When Ga replacing Si at a stacking fault with (110) fault plane in moly disilicide in I4/mmm (fault vector 1/4[1-11]) is calculated with RPBE on r2SCAN geometries (remark: not checked against measurements), the E_seg at the site nearest the fault plane, negative for binding is -0.089 eV.